Formula	System	Theory	Remark	Kinetic energy of the reflected H [eV]	Share of its energy that the reflected H keeps [%]	Exit angle of the reflected H (from the normal) [degrees]	Scattering angle of the reflected H (from its incident direction) [degrees]
rearranged form of amorphous Al2O3 with F	one impact of a neutral 5 eV H atom, incident along the normal, on a line that passes 1.32 Å from F 0.7 Å above the top and 1.45 Å from Al 0.5 Å below the top, slab at 0 K	r²SCAN molecular dynamics	not checked against measurements; one trajectory, not a mean; a learned potential made the glass	3.95	79.1	21	159